DFT results

Mn₃CoSn₄ intermetallic (P4/mmm)
functional: r2SCAN meta-GGA
electronic density of states near the Fermi level (within about 0.2 eV): 0.636 states/eV per atom
spin polarization ratio near the Fermi energy: -34.98 %
maximum atom-resolved spin moment: 3.939 μ_B

TiCoAg intermetallic (I4mm), at p = 7.5 GPa
functional: HSE06 hybrid DFT
electronic density of states near the Fermi level (within about 0.2 eV): 0.102 states/eV per atom

MgZrPd₂ intermetallic (Fm3̄m)
functional: r2SCAN meta-GGA
electronic density of states near the Fermi level (within about 0.2 eV): 0.609 states/eV per atom
Fermi-surface average of vF: 5.462 10⁵ m/s
G_Hill: 38.84 GPa
Hill Young's modulus EH: 106.1 GPa
elastic stiffness constant C11: 168.4 GPa
elastic stiffness constant C12: 113.2 GPa

V₅Mn₄Cu intermetallic (P4/mmm), at p = 9 GPa
functional: AM05
electronic density of states near the Fermi level (within about 0.2 eV): 0.554 states/eV per atom

Pt₂Se₃TaTe₃ (Cm), at p = 4 GPa
functional: HSE06+D3(BJ)
electronic density of states near the Fermi level (within about 0.2 eV): 0.395 states/eV per atom

Ti3Co3Al2 (R32)
functional: DFT-LDA
electronic density of states near the Fermi level (within about 0.2 eV): 0.959 states/eV per atom

Au₅Al intermetallic (P4/mmm)
functional: MS-B86bl
electronic density of states near the Fermi level (within about 0.2 eV): 0.275 states/eV per atom

Nb₄Mo₃Ru intermetallic (Pmmm)
functional: revTPSS
electronic density of states near the Fermi level (within about 0.2 eV): 0.591 states/eV per atom

Mo8Cr (I4/mmm)
functional: rVV10
electronic density of states near the Fermi level (within about 0.2 eV): 0.638 states/eV per atom

C₃P₂Ta₅ (R3̄m), +3% strain applied along the [0001] axis
functional: MS-PBEl
electronic density of states near the Fermi level (within about 0.2 eV): 0.258 states/eV per atom

BaRh₃Sn₂ intermetallic (P6/mmm), (112̄0)-plane biaxial strain: -2%
functional: DFT (PBEsol)
remark: doubtful
electronic density of states near the Fermi level (within about 0.2 eV): 0.329 states/eV per atom
E_strain: 13.12 meV/atom

platinum niobium selenide (PtNb₂Se₆) (C2/m)
functional: r²SCAN+rVV10
electronic density of states near the Fermi level (within about 0.2 eV): 0.509 states/eV per atom